Computed values

With r2SCAN+rVV10, we obtain for Bi2ZrSc [#166] a formation energy of -0.59 eV/atom.

Calculations on a (211)-oriented surface of B2 PdCa with r²SCAN yield a work function of 2.82 eV.

Calculations on Cu7Pt12Pd12Ir [#123] with r²SCAN yield a bulk modulus of 216 GPa.

Calculations on NbInO3 [#14] with r2SCAN+rVV10 yield a shear modulus of 42 GPa and a Young's modulus of 104 GPa.

With PBEsol, we obtain for AlCuPt4 [#65] a magnetic moment of 0.00 μB/atom.

Calculations on La2BeO4 [I4/mmm] with HSE06 yield a theoretical least direct gap of 3.78 eV and a theoretical band gap with spin-orbit coupling of 3.43 eV.

With r2SCAN+rVV10, we obtain for HfRaSe3 [#62] a density of 7.55 g/cm³, an energy above competing phases of -16 meV/atom and a cohesive energy of 5.18 eV/atom.

With r2SCANh, we obtain for Ta3Ru2O10 [#136] (remark: the magnetic order is undecided) a magnetic moment of 0.07 μB/atom.